Computed values

1. gallium(III) arsenide, arsenic interstitial (Asᵢ), charge 0, spin 1/2, about Cs symmetry, nucleus: As with 4 Ga at 2.44 to 2.48 Å, 3.24 Å from the atom with the most spin, mean of 2 alike: PBEsol on HSE06 geometries ⁷⁵As NQCC 11.4 MHz, net unpaired spin inside the atomic Voronoi polyhedron 0.035 electrons